First-principles data

At the rev-vdW-DF2 level, ZrSeTe (P1, no. 1) shows a calculated E_gap of 0.00 eV.

According to r2SCAN, MgHg₅Te₆ (P3m1, no. 156) has an atomic volume of 35.3 Å³/atom.

At the PET-OMat-S (machine-learned potential) level, Ag₂ZnAlTe₄ (Aem2, no. 39) shows an atomic volume of 31.1 Å³/atom.

According to PBEsol, K₂Ga₂As₃ (P2₁/c, no. 14) (+2.25% uniaxial strain along [100], other dimensions held) has a CBM effective mass of 0.15 m0.